First-principles data

pristine platinum (111) substrate, surface Pt atom (bonded to 9 Pt, and to Cl of the adsorbate; level with the adsorbate-free surface's top heavy atom; one of 3 alike) beside reacted SiMe3Cl (split into C3H9Si (on Pt) and Cl (on Pt)), coverage 0.94 per nm² | r²SCAN+rVV10 (remark: other products may be lower) | shortest Pt-Pt bond distance 2.68 angstrom | longest Pt–Pt bond length 2.99 angstrom | bond length between surface Pt and adsorbate Cl 2.47 angstrom